Simulation summary

Within LAK, the (110) zinc-blende BP surface (9.6 Å film) is found to have an electron affinity of 4.9 eV. Within r²SCAN, Ta2NbGe4Si2 (C222) is found to have a V/N of 16 Å³/atom. Within GGA-PBE, Al4P2AsSb (R3m) is found to have a V/N of 24 Å³/atom. Within GGA-PBEsol, the (110) ScGaAlN3 surface (I4mm) (4.3 Å film) is found to have a calculated band gap of 1.3 eV. Within Buckingham (force field), the (110) surface of rutile TiO2 (P42/mnm) (16.1 Å film) is found to have a surface formation energy of 1.8 J/m². In experiments on TiO2 (rutile, P42/mnm), the mean surface energy is 2.2 J/m² (calorimetry). Within PBE+D3(BJ), a neutral interstitial Li atom (Li_i) in SnPtSSe3 (P3m1) (24-atom cell) is found to have a density of states N(E) averaged over approximately E_F ± 0.4 eV of 0.220 states/eV per atom. A slab cut parallel to the (001) plane of AuSn4 (about 10 Å thick, with Pd for the outermost Sn) was studied in GGA-PBEsol (remark: doubtful), where its density of states N(E) averaged over approximately E_F ± 0.2 eV equals 0.549 states/eV per atom. An isolated sheet of SnGeBi4S8 (C2/m) (2 layers) was studied in HSE06, where its electron affinity equals 5.2 eV.